DFT results

DFT-r2SCAN run on ScRuAuZn in Pmmm finished: occupation n_3d per Sc atom = 2.0, centroid of the occupied Sc 3d PDOS (EF = 0) = -2.67 eV, occupation n_4d per Ru atom = 7.7, centroid of the occupied Ru 4d PDOS (EF = 0) = -1.86 eV, occupation n_5d per Au atom = 9.6, centroid of the occupied Au 5d PDOS (EF = 0) = -5.45 eV
DFT-r2SCAN run on Ce₂Co₁₅Ga₂ intermetallic in R-3m, #166 finished: occupation n_4s per Ga atom = 1.3, centroid of the occupied Ga 4s PDOS (EF = 0) = -7.44 eV, occupation n_4p per Ga atom = 2.6, centroid of the occupied Ga 4p PDOS (EF = 0) = -4.37 eV
DFT-r2SCAN run on Sr₂Mo₃As₃ (strontium molybdenum arsenide) in P-6m2, #187 finished: occupation n_4d per Mo atom = 5.2, centroid of the occupied Mo 4d PDOS (EF = 0) = -2.85 eV, occupation n_4s per As atom = 1.7, centroid of the occupied As 4s PDOS (EF = 0) = -11.26 eV, occupation n_4p per As atom = 4.2, centroid of the occupied As 4p PDOS (EF = 0) = -3.12 eV
r²SCAN+rVV10 run on C2H10ClN2O2P in P21 finished: occupation n_2p per C atom = 3.2, carbon 2p band centre (filled states only, valence band top at zero) = -4.76 eV, occupation n_1s per H atom = 0.6, hydrogen 1s band centre (filled states only, valence band top at zero) = -6.08 eV, occupation n_3p per P atom = 1.6, phosphorus 3p band centre (filled states only, valence band top at zero) = -4.73 eV
r²SCAN+rVV10 run on HgPuBr6 in C2/m finished: occupation n_5d per Hg atom = 10, mercury 5d band centre (filled states only, valence band top at zero) = -5.86 eV, occupation n_6d per Pu atom = 2.2, occupation n_5f per Pu atom = 5.0, plutonium 5f band centre (filled states only, valence band top at zero) = -1.29 eV, occupation n_4p per Br atom = 5.3
DFT-r2SCAN run on MoPd₁₂Au₃ intermetallic in P4/mmm, #123 finished: occupation n_4d per Mo atom = 4.9, centroid of the occupied Mo 4d PDOS (EF = 0) = -3.20 eV, occupation n_4d per Pd atom = 9.3, centroid of the occupied Pd 4d PDOS (EF = 0) = -2.59 eV, occupation n_5d per Au atom = 9.7, centroid of the occupied Au 5d PDOS (EF = 0) = -4.00 eV
DFT-r2SCAN run on Au₂GdIn₃PtY₂ in Amm2, #38 finished: occupation n_5d per Pt atom = 9.0, centroid of the occupied Pt 5d PDOS (EF = 0) = -3.43 eV, occupation n_5d per Au atom = 9.5, centroid of the occupied Au 5d PDOS (EF = 0) = -5.16 eV, occupation n_5s per In atom = 1.2, centroid of the occupied In 5s PDOS (EF = 0) = -5.93 eV
r²SCAN+U+rVV10 run on CoO2 in C2/m finished: occupation n_3d per Co atom = 6.9, cobalt 3d band centre (filled states only, valence band top at zero) = -3.56 eV, occupation n_2p per O atom = 4.8, oxygen 2p band centre (filled states only, valence band top at zero) = -3.03 eV